DFT results

According to r2SCAN, Ga at the Sn position (Ga_Sn) in Pb₄SnSeTe₄ in R3̄m (1 in 4) has a substitution energy of 0.6 eV.

According to LDA, Ge at the Al position (Ge_Al) (next to 1 As and 3 P) in Ga₃Al₃P₅As in P2 (1 in 6) (remark: doubtful: it includes the strain energy of another functional's geometry) has a substitution energy of 1.9 eV.